* the gas-phase ligand exchange Al(CH3)2Cl + Al(C2H5)3 → Al(C2H5)(CH3)Cl + Al(C2H5)2(CH3): ωB97M-V//ωB97X-D3(BJ) (remark: not checked against measurements) enthalpy of reaction at 298 K -1.0 kJ/mol, ΔrG(100 °C, 1 bar) -5.4 kJ/mol, ΔrG(200 °C, 1 bar) -6.7 kJ/mol, ΔrG(300 °C, 1 bar) -8.1 kJ/mol, ΔrG(400 °C, 1 bar) -9.4 kJ/mol
* bare (0001) β-Si3N4, C atom (bonded to H, N and C, and to N of the surface; one of 2 alike) of intact adsorbed pyridine, adsorbed at a surface density of 0.67 × 10¹⁴ per cm²: HSE06 ΔSCF on r2SCAN+rVV10 geometries (remark: not checked against measurements; the surface is metastable, as it has a lower form) core-level C 1s binding-energy shift (relative to C bonded to H, N and C in gaseous pyridine) 0.37 eV
* amorphous In-Ga-Zn-O (In:Ga:Zn = 1:1:2), 18 Ga atoms, undefected host, quenched structure no. 2: LAK on r2SCAN geometries (remark: such values missed their lab check; a learned potential made the glass) mean absolute C_Q(⁷¹Ga) (all sites) 15.5 MHz, ⟨abs(C_Q)⟩ of ⁷¹Ga over the 16 sites with 4 Ga–O bonds each 16.2 MHz
* H2S adsorbed on α-cristobalite SiO2(101) with 2.4 OSiMe3 and 2.4 OH per nm², coverage 0.61 per nm², intact: ωB97M-V//r2SCAN+rVV10 (remark: not checked against measurements; one of several forms of this termination) adsorption energy (negative if bound) -0.46 eV
* Sr-substituted m-phase HfO2 (P21/c) with a Sr cation fraction of 3.12% and a compensating O-vacancy fraction of 1.56%, Hf31SrO63 SQS supercell, one configuration, matched to the polar phase's (111) plane at -2% biaxial strain, own lowest-energy orientation: r2SCAN (remark: not checked against measurements; the monoclinic phase is strongly distorted) mean strain-clamped static permittivity, electronic plus ionic 21.3, static relative permittivity perpendicular to the film, strain fixed, long axis ~55° and twofold axis ~55° from the normal, normal in its acute angle 20.9, average ion-clamped dielectric constant ε∞ 4.49, lowest principal static dielectric constant at constant strain 15.3, intermediate principal component of the static permittivity tensor (clamped) 21.0, largest principal low-frequency dielectric constant, clamped (fixed strain) 27.5
* rs-GaN with 16.7 cation% Zn and 16.7 cation% Hf, stress-free, Ga32Zn8Hf8N48 SQS supercell, one configuration: r2SCAN+rVV10 (remark: the same calculation in HSE06 missed its lab check) calculated Eg (counting any defect levels) 1.77 eV
* lanthanum disilicide (I4_1/amd), native La interstitial (La_i): PBEsol (remark: not checked against measurements; its lowest form is La on Si's site plus Si interstitial) effective formation energy at 300 °C and exact stoichiometry 6.99 eV, binding energy Eb (La on Si's site and Si interstitial, isolated defects minus complex) 1.21 eV
* gaseous CHF2CF2, name: 1,1,2,2-tetrafluoroethyl radical: binary-encounter-Bethe (BEB) theory on Hartree-Fock orbitals with an ωB97M-V threshold (remark: not checked against measurements) energy of the electron-impact ionisation cross-section maximum 120 eV
* amorphous Ta2O5 with 4.7 OH per nm², reaction RuCp2 → Ru(C5H5)* + C5H5* (RuCp2 = bis(cyclopentadienyl)ruthenium), 1.27 nm² cell, gas at 10 Pa: transition-state theory on rev-vdW-DF2//r2SCAN+rVV10 (remark: this method missed its lab check on sticking probabilities; one patch of a glass that a learned potential made; the saddle may be that of another motion; the slab has a lower form; with estimated vibrations) log10 k_fwd (k_fwd in s⁻¹, adsorbed reactant) at 250 °C -11.7
* otherwise H-covered Si(110), band of the bend of SiH bonded to three Si (2 modes per cell) at the reacting site after the step NH3(g) → NH2* + H* (at two bonded surface atoms (bare Si and bare Si)), 1.3 nm² cell: PBEsol (remark: the product may have lower forms) harmonic vibrational frequency (intensity-weighted average) 590 cm-1
* elementary step SiHN(CH3)2* + * → N(CH3)2* + SiH* on tetragonal MoSi2(112) with Si termination: rev-vdW-DF2 (remark: this method missed its lab check; the surface itself rearranges) ETS − EIS, with the adsorbed reactant as initial state 0.07 eV
* CHF2 adsorbed on Rh(111): r2SCAN+rVV10//rev-vdW-DF2 (remark: the same calculation in rev-vdW-DF2 missed its lab check; the slab's lower magnetic state isn't used) E_form (ref. HF(g), CH4(g), H2(g)) 1.72 eV
* gaseous Rh(C5Me5)⁻, quartet, anion of: (pentamethylcyclopentadienyl)rhodium: PBE0-D3(BJ)//ωB97X-D3(BJ) (remark: the doublet is spin-contaminated, so the true gap may differ much) ΔE_elec (doublet − quartet) 0.35 eV
* bulk MgO crystal (Fm-3m), etch reaction MgO(s) + 2 HCl(g) + PMe3(g) → MgCl2(PMe3)(g) + H2O(g): RPBE//r2SCAN+rVV10 (remark: only r2SCAN+rVV10 has a lab check's verdict) overall reaction energy, normalised to the number of atoms removed -0.30 eV
* dissociation of gaseous GeF into Ge and F atoms: CCSD(T)//ωB97X-D3(BJ) (remark: not checked against measurements; an atom's spin-orbit lowering may be too small) D_0 5.23 eV
* phenol adsorbed on bare TiN(100), coverage 0.86 per nm², intact: vdW-DF2 (remark: the same calculation in r2SCAN+rVV10 missed its lab check) adsorption energy (negative if bound) -0.78 eV
* the reaction Si3H8* → SiH3SiH2* + SiH3* on Si-terminated C54-TiSi2(111) precovered with 10.3 Cl per nm², 1.36 nm² cell: rev-vdW-DF2 (remark: the layer has a lower arrangement that the search missed; the saddle has no imaginary mode on a rigid slab; the surface itself rearranges; counts from the reactant's rearranged layer; the top may be too high, as its layer is in a higher form than the reactant's; may include a further rebuilding of the surface) Si–Si distance at the transition state (breaking bond) 2.80 Å, net QTAIM charge on the adsorbate in the transition state 0.29 e, zero-point vibrational energy correction to the forward reaction barrier 0.03 eV
* gas-phase dissociative electron attachment e⁻ + AlMe3(NMe3) → AlMe3⁻ + NMe3: ωB97M-V//ωB97X-D3(BJ) (remark: not checked against measurements) thermodynamic threshold energy at 0 K 1.37 eV
* a-Y2Si2O7, reaction Si-O + H2O → Si-OH + H-O of one molecule with one Si-O bond, for cleavage of an individual 1.57 Å Si–O bond chosen for a low-lying transition state, target Si bearing 4 O, departing O shared by 1 Si and 1 Y, bridging angle 139°: r2SCAN+rVV10 (remark: this method missed its lab check on reaction energies; a learned potential made the glass; other bonds change too; the search is unsure in glasses with a metal; the attacked bond doesn't fully break; includes a lasting rearrangement of the glass) Gibbs energy of reaction ΔrG (25 °C, all partial pressures 1 bar) 0.16 eV, Gibbs energy of reaction ΔrG (400 °C, all partial pressures 1 bar) 0.83 eV, Gibbs energy of reaction ΔrG (900 °C, all partial pressures 1 bar) 1.69 eV
* initially clean (110) surface of RuO2 after 3.4 O per nm² have each been replaced by 2 Cl, 1.18 nm² slab cell: r2SCAN+rVV10 (remark: from a provisional projection; its electronic state is in doubt) ICOHP_avg,before of retained Ru–O back bonds for surface Ru that ends up bonded to 1 added Cl -4.05 eV, mean ICOHP of remaining ruthenium–oxygen back bonds after the modification at surface Ru attached to 1 added Cl -4.00 eV
* the gas-phase reaction Hf(CF3)(OMe)3 → Hf(OMe)3 + CF3: a collision-limit estimate on ωB97M(2)//PBE0-D3(BJ) (remark: not checked against measurements) upper bound on log10(k∞/s⁻¹) at 200 °C -16.1, upper bound on log10(k∞/s⁻¹) at 300 °C -9.7, upper bound on log10(k∞/s⁻¹) at 400 °C -5.1
* wurtzite aluminium nitride, Al-site Zr (Zr_Al), total magnetic moment 1 μB for q = 0 and 2 μB for q = -1: DD-r2SCAN (remark: such values missed their lab check) emission bandwidth at 0 K for hole capture by a center of charge -1 0.51 eV
* single Mo adatom on bare bixbyite In2O3(111), surface reaction allowed: PBEsol (remark: the same calculation in r2SCAN+rVV10 missed its lab check; it reacts with the surface, and a lower structure may well be missing) energy required to remove the adatom from the surface to vacuum as a free atom 6.48 eV
* gas-phase dissociation FeCp(OH)⁻ → Fe(OH) + Cp⁻: ωB97M-V//ωB97X-D3(BJ) (remark: not checked against measurements; a ground state's spin is unsure) fragmentation energy at 0 K 2.62 eV